DFT results

HfZr₁₂Zn₃ (space group P4/mmm, No. 123), neutral Hf antisite on the Zr site (Hf_Zr) (site 1 of 5), 32-atom simulation cell, with respect to the elemental phases; PET-OMAD-S (machine-learned potential); defect formation energy: 0.01 eV
CsMg3CdAs3 (space group Pmm2), neutral F interstitial, 32-atom cell, from the pure elements; PET-MAD-S 1.6 (machine-learned potential); defect formation energy: -3.50 eV
Ta2W3C5 (space group Amm2), neutral C vacancy (site 3 of 3), 30-atom cell, from the pure elements; PBEsol; defect formation energy: 1.58 eV
Ni₃Au₄ (space group I4/mmm, No. 139), neutral Ni antisite on the Au site (Ni_Au) (12-fold site), supercell of 35 atoms, under nickel-rich conditions; PET-OMat-S (machine-learned potential); defect formation energy: 0.55 eV
TaMoS₄ (space group R3m, No. 160), neutral H at an interstitial site (Hᵢ), 24-atom simulation cell, with respect to the elemental phases; r²SCAN+D3(BJ); defect formation energy: -0.51 eV
NaCaCrH₆ (space group F4̄3m, No. 216), neutral missing Ca atom (V_Ca), 36-atom simulation cell, with respect to the elemental phases; LDA (remark: doubtful: it includes the strain energy of another functional's geometry); defect formation energy: 5.45 eV
InSe₂, neutral missing In atom (V_In) in a sheet, supercell of 24 atoms, under indium-rich conditions; SevenNet-l3i5 (machine-learned potential); defect formation energy: 2.50 eV
Sc₄As₃Se (space group Pm3̄m, No. 221), neutral Se interstitial (Seᵢ), 32-atom simulation cell, with respect to the elemental phases; PBEsol; defect formation energy: 3.88 eV
LaPdAuSn2 (space group P4/nmm), neutral Sn-on-Pd antisite, 30-atom cell, from the pure elements; r²SCAN+SOC (remark: doubtful: it includes the strain energy of another functional's geometry); defect formation energy: 1.81 eV
Ca2ZnGa3Al4 (space group P-4m2), neutral Ga interstitial, 30-atom cell, from the pure elements; r2SCAN; defect formation energy: 2.29 eV
NaScPb₂O₆ (space group R3, No. 146), neutral missing O atom (V_O) (site 1 of 2), 30-atom simulation cell, with respect to the elemental phases; LDA (remark: doubtful: it includes the strain energy of another functional's geometry); defect formation energy: 2.44 eV
In₈P₄As₃Sb (space group Cm, No. 8), neutral missing In atom (V_In) (site 6 of 8), 32-atom simulation cell, with respect to the elemental phases; HSE06 (remark: doubtful: it includes the strain energy of another functional's geometry); defect formation energy: 4.48 eV
Rb₂HgC₄N₄ (space group I4₁/amd, No. 141), neutral C antisite on the N site (C_N), 44-atom simulation cell, with respect to the elemental phases; r2SCAN; defect formation energy: 4.94 eV
HfTi₂SiO₈ (space group Cmm2, No. 35), neutral Hf antisite on the Ti site (Hf_Ti) (site 1 of 2), 48-atom simulation cell, with respect to the elemental phases; r2SCAN; defect formation energy: -1.06 eV
NaBaNb₂O₆ (space group Cmmm, No. 65), neutral O interstitial (Oᵢ), 30-atom simulation cell, with respect to the elemental phases; HSE06 (remark: doubtful: it includes the strain energy of another functional's geometry); defect formation energy: -1.05 eV
CsHSe (space group R3m), neutral H interstitial, 36-atom cell, from the pure elements; SevenNet-0 (machine-learned potential); defect formation energy: 1.11 eV